DFT results

PBEsol on r2SCAN geometries gives dissolved Li in TaSi2 (P6222) (rich limits set by the pure elements or spontaneous vacancies, ignoring other compounds) (remark: the same calculation in r2SCAN missed its lab check; this route is in doubt) an equilibrium activation energy for diffusion by the Si vacancy mechanism, relative to its most stable site (Ta-rich limit) of 2.26 eV and a Si-rich equilibrium activation enthalpy of diffusion via V_Si, with its most stable site as the zero of energy of 3.81 eV.